Simulation summary

Formula & Space group & Method & Plasma frequency [eV] & Rms Fermi velocity [×10⁵ m/s] & Resistivity times mean free path [×10⁻¹⁶ Ω m²] & Lowest plasma frequency [eV] & Highest plasma frequency [eV] & Resistivity times mean free path along best axis [×10⁻¹⁶ Ω m²] \\
\hline
HoCoSn & Pnma & DFT-r2SCAN & 1.56 & 1.96 & 43.8 & 1.49 & 1.62 & 43.5 \\
La2Pd4Al5 & Fmmm & DFT-r2SCAN & 3.61 & 5.16 & 20.7 & 2.74 & 4.06 & 17.1 \\
Na$_{4}$LiCe$_{3}$S$_{8}$ & R-3m & DFT-r2SCAN & 0.15 & 0.13 & 316 & 0.02 & 0.19 & 213 \\
Sn4As3Se & C2/m & r2SCAN+rVV10 & 7.09 & 10.5 & 10.7 & 6.72 & 7.50 & 9.71 \\